r²SCAN+rVV10 gives Cu2B2S3Se (C2) a theoretical widest DOS gap near the Fermi level E$_{F}$ of 1.754 eV and a theoretical electronic gap between occupied and empty levels of 1.754 eV.